Task: estimate the hybrid DFT (HSE06) result for Sc2Au (I4/mmm) (remark: doubtful: it includes the strain energy of another functional's geometry).
Answer: ΔHf -0.53 eV/atom